Simulation summary

(1̄11)-oriented monoclinic HfO₂ after surface hydroxylation (2.3 × 10¹⁴ terminal and 2.3 × 10¹⁴ bridging OH groups/cm²), Nb atom (bonded to 5 Cl, and to O of the surface) of intact adsorbed NbCl5, coverage 0.76 per nm² by PBEsol ΔSCF on r2SCAN+rVV10 geometries (remark: its lab check passed, but had no case like this; its calibration, in a metal, may not carry over; a bond of the surface opens; less sure, as electrons probably drifted into a level that the hole pulls down; less sure for a transition metal in a compound) → Nb 3d5/2 BE (vs. E_vac of the adsorbate-free surface, one-point calibration to experiment) 212.11 eV